Computed values

formula  space group  theory  remark  lowest optical phonon frequency at Γ (imaginary shown as negative) [1/cm]
In3As2  P-3m1, No. 164  MACE-MPA-0 (machine-learned potential)  doubtful: it relaxed to a cell whose proportions differ from the given one's by over 8%  44.78